Computed values

Task: estimate the r2SCAN+rVV10 result for titanium diantimonide(211) surface [I4/mcm, No. 140].
Answer: work function φ 4.4 eV

Task: estimate the revTPSS result for Ti₂ZnN [Cmcm, No. 63].
Answer: magnetization M 0.0 Bohr magnetons per atom

Q: What does HSE06 with spin-orbit coupling where it matters, averaged at 300 K, over all directions give for CaMg₂As₂ [P-3m1, No. 164]?
A: The HSE06 mean hole effective mass m_h* is 0.41 m0.

Task: estimate the r2SCAN+U result for RaNiO₃ [P6₃/mmc, No. 194].
Answer: E_form -1.8 eV per atom

Task: estimate the r²SCAN result for Sc5Si4N5 [P4/mmm].
Answer: E_form -1.4 eV per atom

Q: What does B3LYP give for CuAlTeS [Cc, No. 9]?
A: The E_form is -0.8 eV per atom.

Q: What does r2SCAN+rVV10 give for TlBiO₃(010) surface [Pca2₁, No. 29]?
A: The E_surf is 0.7 J m-2.

Task: estimate the r²SCAN result for Y₃Sc₃MoSb₂(10-10) surface [P-62m, No. 189].
Answer: work function φ 3.0 eV